[r²SCAN] ScZrN2 in R-3m, No. 166: volume = 11.7 Å³/atom
[r²SCAN] RhPdIn2 in Fm-3m, No. 225: formation energy = -0.51 eV/atom
[GGA-PBE] Tl2Sn2S5 in C2/c: calculated least direct gap = 1.43 eV; vs measured: band gap 1.17 eV
[r²SCAN+U] RbMnF4 in P21/c (remark: the magnetic order is undecided): net magnetic moment = 0.67 μB/atom
[r²SCAN] CsGdAlCl7 in R-3: calculated band gap = 2.49 eV
[r²SCAN] LiNi2TiO6 in R3, No. 146: density = 4.78 g/cm³, cohesive energy = 5.03 eV/atom
[r²SCAN+U] iron orthoniobate in P-421m, No. 113: shear modulus = 99 GPa, Young's modulus = 258 GPa
[r²SCAN] BaPa2O6 in I4/mmm, No. 139: density = 8.85 g/cm³, energy above competing phases = 34 meV/atom, cohesive energy = 7.26 eV/atom
[r²SCAN+rVV10] Au2TlP2 in Cmcm, No. 63: formation energy = -0.18 eV/atom
[r²SCAN] WOsB in Ima2, No. 46: volume = 11.7 Å³/atom
[r²SCAN] CuCrO(PO4) in C2/c, No. 15: density = 4.36 g/cm³, energy above competing phases = 11 meV/atom, cohesive energy = 5.14 eV/atom
[LDA against the same mixture] Ni2Ta6C3S6 in P-3m1, compare: mixture: energy in LDA above the mixture of its competing phases = -23 meV per atom
[r²SCAN+rVV10] vanthoffite Na6Mg(SO4)4: formation energy = -2.06 eV/atom
[PBEsol against the same mixture] Tl2SiTeO6 in P-31c, No. 163, compare: mixture: energy in PBEsol above the mixture of its competing phases = -18 meV per atom
[r²SCAN+rVV10] AuOCl in R-3: bulk modulus = 59 GPa
[r²SCAN+rVV10] Cs2NiO2 in I4/mmm, No. 139: bulk modulus = 29 GPa